Q: What does LAK on r2SCAN geometries give for an H atom (neighbours Ga at 1.66 Å (which has 3 O), Zn at 1.72 Å (3 O); nearest O at 2.72 and 2.77 Å) at an O vacancy holding one H (charge +1; as H on metal; the missing O was bonded to 1 In, 1 Ga and 1 Zn; nearest metals Ga at 1.6 Å, Zn at 2.0 Å, In at 2.4 Å, Zn at 3.5 Å and Zn at 3.7 Å) in amorphous In-Ga-Zn oxide (In:Ga:Zn = 2:1:2) (remark: such values missed their lab check, which had only other elements; a learned potential made the glass)?
A: The quadrupolar coupling C_Q(²H) is 0.071 MHz and the ηQ is 0.31.